crystal; space group; theory; static k value
BeZn₃S₄; Amm2; DFT (r2SCAN); 8.3